Simulation summary

| Compound | System | Theory | Remark | Ground-state intrinsic atomic orbital (IAO) charge on the hafnium atom [e] |
|---|---|---|---|---|
| monoclinic HfO2(001) film on an amorphous SiO2 substrate | Hf atom (bonded to 5 O at 1.97 to 2.29 Å; 1.9 Å from the defect's centre; 1.1 Å into the monoclinic HfO2 from the interface) at an O vacancy (charge +1; spin moment 1 μB; 0.7 Å into the monoclinic HfO2 from the interface) in a stack | HSE | one small model of the interface | 1.43 |